Computed values

Calculations on a neutral Mg-on-Ag antisite defect (MgAg) in AgY2Mg in #225 (32 atoms per supercell) with HSE06 hybrid DFT yield a D(E) averaged from about 0.4 eV below to about 0.4 eV above EF of 0.716 states/eV per atom.
Calculations on a neutral In-on-Ga antisite defect (InGa) (site 2 of 2) in Ga2InP3 in #31 (24 atoms per supercell) with HSE06 hybrid DFT yield a theoretical largest energy gap near the Fermi level of 2.039 eV and a theoretical energy of the lowest unoccupied state relative to the highest occupied state of 2.039 eV.
With MACE-MPA-0 (machine-learned potential), we obtain for PdNiSr6Ca2 in #38 a bulk modulus of 17 GPa.
Calculations on substitutional Nb on the Mo site (NbMo) in MoWTi2C3 in #1 (sublattice concentration 1/4) with rev-vdW-DF2 yield a D(E) averaged from about 0.4 eV below to about 0.4 eV above EF of 0.375 states/eV per atom.
With DFT-LDA, we obtain for the (100) Mo4W2TaTi2 surface in #12 (6.4 Å thick layer) a D(E) averaged from about 0.2 eV below to about 0.2 eV above EF of 1.042 states/eV per atom.
Calculations on a neutral Ag-on-Al antisite defect (AgAl) in AlGaAg2Se4 in #82 (32-atom host supercell, chemical potentials taken from the elemental phases) with r2SCAN meta-GGA yield a formation energy E_f of 3.48 eV.
With rVV10, we obtain for the (101) TlNi2Se2 surface in #139 (3.7 Å thick layer) an electron work function of 4.56 eV.
Calculations on the (110) AgPdYMg surface in #216 (12.0 Å thick layer) with v2-sregTM yield an electron work function of 3.47 eV.